At the HSE06 level, In-site Ti with added H close to the a-Al2O3/a-In3GaZn2O8 interface (d_int = 2.3 Å (in a-In3GaZn2O8, from interface #1)) (remark: one site in one model; not checked against measurements) shows a binding energy (positive if bound) relative to interstitial H 5.3 Å into the amorphous In3GaZn2O8, Fermi level at the VBM of amorphous In3GaZn2O8 of -0.54 eV, an energy to release H to an interstitial site 5.3 Å into amorphous In3GaZn2O8, Fermi level at mid-gap of amorphous In3GaZn2O8 of -0.54 eV and a binding energy relative to interstitial H 5.3 Å into amorphous In3GaZn2O8, bound positive, Fermi level at the amorphous In3GaZn2O8 conduction band edge of -0.54 eV.